Computed values

Crystal	Symmetry	Functional	Result	observed
Sr3Fe3O8 (strontium iron oxide)	C2/m, no. 12	r²SCAN+U+rVV10	density 5.31 g/cm³; energy above competing phases 26 meV/atom; states at Fermi level 0.02 per eV per atom	-
LiB6 (lithium boride)	F-43m, no. 216	PBE	shear modulus 176 GPa; Young's modulus 403 GPa	-
KReO4 (potassium rhenium oxide)	I41/amd, no. 141	r2SCAN	formation energy -2.02 eV per atom	KReO4 (I41/a): formation enthalpy = -1104 kJ/mol, or -1.907 eV/atom (298 K)
CaMnAs (calcium manganese arsenide)	P4/nmm, no. 129	r2SCAN	formation energy -0.82 eV per atom	-
BaSr2UO6 (barium strontium uranium oxide)	Pc, no. 7	r2SCAN	bulk modulus 99 GPa	-
RbWF7 (rubidium tungsten fluoride)	R3m, no. 160	HSE06	net magnetic moment 0.00 μB per atom	-
BrCl6I	P1, no. 1	rev-vdW-DF2	formation energy -0.22 eV per atom	-
CrO2Cl2	P21, no. 4	PBE	calculated least direct gap 2.42 eV	-